First-principles data

When orthorhombic Au3AgNi2Cr2 in Fmmm (with the lattice vectors of Cr2Pd2AgAu3) is calculated with rVV10, the N(E) within ~0.2 eV of EF is 0.777 states/eV per atom, the spin polarisation near the Fermi level is 73.99 % and the largest local spin magnetic moment μ_spin is 3.550 Bohr magnetons.
We ran DFT (LDA) on tetragonal AuV in P4/mmm and found that its N(E) within ~0.2 eV of EF is 1.323 states/eV per atom and its ⟨vF⟩ is 3.344 10⁵ m/s.
When tetragonal NiW4 in I4/m is calculated with DFT-PBEsol (remark: doubtful: the average over energy may be far from the value at the Fermi level itself, and can even change the other way), the N(E) within ~0.2 eV of EF is 0.944 states/eV per atom.
We ran vdW-DF-cx on rhombohedral Zr2Hf2C3O in R-3m (P = 15 GPa) and found that its N(E) within ~0.2 eV of EF is 0.281 states/eV per atom.
We ran DFT (LDA) on trigonal In2CuAu2Ag in P3m1 and found that its N(E) within ~0.2 eV of EF is 0.263 states/eV per atom.
We ran DFT-HSE06 on cubic ZnAu2Nb in Fm-3m and found that its N(E) within ~0.2 eV of EF is 0.414 states/eV per atom and its ⟨vF⟩ is 5.577 10⁵ m/s.
We ran DFT-HSE06 on orthorhombic Ga6Ca2SiGe in Amm2 and found that its N(E) within ~0.2 eV of EF is 0.202 states/eV per atom.
We ran DFT-r2SCAN on tetragonal Sn4Ag5 in I4/mmm and found that its N(E) within ~0.2 eV of EF is 0.325 states/eV per atom.
We ran DFT-PBEsol on monoclinic Cr2CoSe4 in C2/m (+3% equibiaxial strain in (001), other strain components zero) and found that its N(E) within ~0.2 eV of EF is 0.406 states/eV per atom, its spin polarisation near the Fermi level is 72.79 %, its largest local spin magnetic moment μ_spin is 2.891 Bohr magnetons, its energy relative to the unstrained structure is 17.26 meV/atom and its mean in-plane stress (negative in compression) is 5.116 GPa.
When CrB-type tantalum monoboride (+1% isotropic strain within the (001) plane) is calculated with WC, the N(E) within ~0.2 eV of EF is 0.219 states/eV per atom and the ⟨vF⟩ is 6.512 10⁵ m/s.
We ran DFT-PBEsol on CoCu5 in C2/m and found that its N(E) within ~0.2 eV of EF is 0.844 states/eV per atom, its spin polarisation near the Fermi level is -58.96 % and its largest local spin magnetic moment μ_spin is 1.284 Bohr magnetons.
We ran r2SCAN-L on tetragonal Al3Au5 in P4/mmm and found that its N(E) within ~0.2 eV of EF is 0.232 states/eV per atom.
When orthorhombic AlCuNi in Imma (P = 4.5 GPa) is calculated with HISS, the N(E) within ~0.2 eV of EF is 0.338 states/eV per atom.
When TaV5C4 in P4/m is calculated with SCAN, the N(E) within ~0.2 eV of EF is 0.496 states/eV per atom.
We ran DFT (LDA) on tetragonal Ta4N5 in I4/m (-1% isotropic strain within the (100) plane) and found that its N(E) within ~0.2 eV of EF is 0.178 states/eV per atom.
We ran DFT-r2SCAN on RuCuAl in Imma (+0.5% uniaxial strain along [001]) and found that its N(E) within ~0.2 eV of EF is 0.532 states/eV per atom, its spin polarisation near the Fermi level is -27.91 %, its largest local spin magnetic moment μ_spin is 0.997 Bohr magnetons, its energy relative to the unstrained structure is 0.260 meV/atom and its uniaxial normal stress (compression negative) is 1.320 GPa.
When rhombohedral ordered AlAs0.8Sb0.2 in R-3m is calculated with DFT (LDA) (remark: doubtful), the N(E) within ~0.2 eV of EF is 0.307 states/eV per atom.
We ran DFT-HSE06 on monoclinic PtBa4OI2 in P2/m and found that its N(E) within ~0.2 eV of EF is 0.260 states/eV per atom.
When tetragonal Rh2ScYbTe2 in P-4m2 (+1% equibiaxial strain in (001), other strain components zero) is calculated with MS2, the N(E) within ~0.2 eV of EF is 0.569 states/eV per atom.
We ran TM on tetragonal ordered MnS0.5Se0.5 in I41/amd (with the lattice vectors of Mg2SSe) and found that its N(E) within ~0.2 eV of EF is 0.349 states/eV per atom, its spin polarisation near the Fermi level is 20.42 % and its largest local spin magnetic moment μ_spin is 4.356 Bohr magnetons.
We ran DFT-PBEsol on TiNb3W3Al in R3 (-0.75% uniaxial strain along [11-20]) and found that its N(E) within ~0.2 eV of EF is 0.643 states/eV per atom, its energy relative to the unstrained structure is 0.743 meV/atom and its uniaxial normal stress (compression negative) is -1.943 GPa.
When tetragonal ordered LaIn0.5Ga0.5 in P4/mmm is calculated with DFT-HSE06, the N(E) within ~0.2 eV of EF is 0.397 states/eV per atom and the ⟨vF⟩ is 4.415 10⁵ m/s.
When hexagonal HfTe2 (hafnium ditelluride) in P63/mmc is calculated with r2SCAN+rVV10, the N(E) within ~0.2 eV of EF is 0.181 states/eV per atom.
We ran DFT-PBEsol on hexagonal NaKRb4As2 in P-6m2 and found that its N(E) within ~0.2 eV of EF is 0.411 states/eV per atom.
When rhombohedral perovskite CuLaO3 (+1% equibiaxial strain in (0001), other strain components zero) is calculated with v2-sregTM, the N(E) within ~0.2 eV of EF is 0.272 states/eV per atom.
We ran DFT-HSE06 on SrCoF6 in R-3m (remark: doubtful: the cell isn't fully relaxed) and found that its N(E) within ~0.2 eV of EF is 0.311 states/eV per atom, its spin polarisation near the Fermi level is 100 % and its largest local spin magnetic moment μ_spin is 2.764 Bohr magnetons.
When monoclinic SnPdAg2 in P21/m (+1.5% [010]/[100] shear strain) is calculated with DFT-r2SCAN, the N(E) within ~0.2 eV of EF is 0.334 states/eV per atom, the energy relative to the unstrained structure is 0.106 meV/atom and the shear stress component is 0.148 GPa.
When orthorhombic Ti2Te in Cmcm is calculated with DFT-r2SCAN, the N(E) within ~0.2 eV of EF is 0.681 states/eV per atom.
When trigonal Sn3S2Se2Te2 in P3m1 is calculated with r2SCAN+rVV10, the N(E) within ~0.2 eV of EF is 0.216 states/eV per atom.
We ran vdW-DF on Pd4InGa5 in Cm and found that its N(E) within ~0.2 eV of EF is 0.289 states/eV per atom.
We ran GAM on orthorhombic NiBa4 in Fdd2 (+1% isotropic strain within the (001) plane) and found that its N(E) within ~0.2 eV of EF is 0.944 states/eV per atom, its energy relative to the unstrained structure is 0.503 meV/atom and its mean in-plane stress (negative in compression) is 0.240 GPa.
When orthorhombic BiNa3Se4 in Cmmm is calculated with DFT-PBEsol, the N(E) within ~0.2 eV of EF is 0.406 states/eV per atom.